Simulation summary

When cubic Cl3CsSr is calculated with r2SCAN, the mean electron effective mass is 0.42 m_e.

When a sheet of Hf2ZrS2Se4 (space group Cm) (2 layers) is calculated with PBE+D3(BJ) (remark: doubtful), the mean electron effective mass is 0.38 m_e.

We ran r2SCAN on Al2O6ScY (space group Imm2, #44) and found that its mean electron effective mass is 1.44 m_e.

We ran r2SCAN on GaO3Y (space group R3c, #161) and found that its mean electron effective mass is 0.47 m_e.

We ran LAK on a 2D sheet of BiS2SbSe and found that its mean electron effective mass is 0.18 m_e.

When MgMoO4 (space group Cmcm, #63) is calculated with PBEsol (remark: doubtful), the mean electron effective mass is 3.11 m_e.

When AlGaIn2S2Te2 (space group C2, #5) is calculated with PBE (remark: doubtful), the mean electron effective mass is 0.56 m_e.

We ran r2SCAN on a 2D sheet of PtS2Se2Sn and found that its mean electron effective mass is 0.50 m_e.

We ran PBE+D3(BJ)+SOC on Cs2Se4Te (space group C2/m, #12) and found that its mean electron effective mass is 0.42 m_e.

When Ag4Cs3KTe8Ti2 (space group Amm2, #38) is calculated with PBEsol (remark: doubtful), the mean electron effective mass is 1.29 m_e.

We ran optB88-vdW on a 2D sheet of Pt2S7SeSn2 (space group Cm, #8) (1L) and found that its mean electron effective mass is 0.60 m_e.

When Be4SSe3Te6Zn6 (space group Pm, #6) is calculated with revPBE, the mean electron effective mass is 0.15 m_e.